DFT results

formula & symmetry & case & theory & remark & result \\
\hline
monoclinic Li1 O2 Tl3 & #12 & (100) face & r²SCAN+rVV10 & about 0.5 eV more on a face of like energy & semi-local DFT electron affinity (EA) 3.85 eV; ionization potential (semilocal DFT) 4.79 eV \\
monoclinic Cr1 Ga1 O3 & #15 & - & DFT-HSE06 & - & calculated smallest valence-to-conduction band separation at the same k-point 4.76 eV; calculated E_g (with SOC) 4.66 eV \\